Calculated properties

gas-phase dissociative ionization e⁻ + GaHMe2 → GaHMe⁺ + CH3 + 2 e⁻ by B2GP-PLYP-D3(BJ)//ωB97X-D3(BJ) (remark: not checked against measurements) -> 0 K thermochemical limit for the reaction 9.56 eV
shorted capacitor of wurtzite Al0.67Sc0.33N (0001) on Pt(111) and under Al(111), 8 cation planes thick, ordered alloy with zigzag chains of the rarer cation, fcc Pt and fcc Al strained to fit the film, abrupt single-domain model, at the top electrode by PBEsol on r2SCAN+rVV10 geometries (remark: the same calculation in r2SCAN+rVV10 missed its lab check; an electrode reconstructed; includes any change in the interface's bonding) -> change in the interfacial barrier EC − EF on ferroelectric switching (P away from minus toward the electrode) 0.09 eV
wurtzite GaN [P6_3mc], F interstitial next to the H interstitial, charge 0, Cs symmetry, local vibrational mode: the 3rd highest of 8, a bend or wag of H across its bond to N by RPBE at r2SCAN's lattice (remark: may lie within the host's longitudinal optical band) -> harmonic vibrational wavenumber 771 1/cm
amorphous SiO2 (4.1 OH/nm²), etch step (*O)3Si(OH) + HF(g) + H2O(g) → (*O)3SiF + H2O(g) + H2O(g) (HF replacing OH, with H2O as the proton's relay), reactant-state bonds at one Si centre: r(Si–O) = 1.59/1.61/1.64/1.65 Å, cell area = 1.45 nm² by transition-state theory on r2SCAN+rVV10 (remark: this method missed its lab check on barriers; one patch of a glass that a learned potential made; one site of one small amorphous model; the surface is metastable, as it has a lower form) -> log10 of the kinetic constant in s⁻¹ for the adsorbed molecule passing over the barrier at 25 °C -7.7, log10 of the kinetic constant in s⁻¹ for the adsorbed molecule passing over the barrier at 250 °C 0.6, log10 of the kinetic constant in s⁻¹ for the adsorbed molecule passing over the barrier at 600 °C 5.0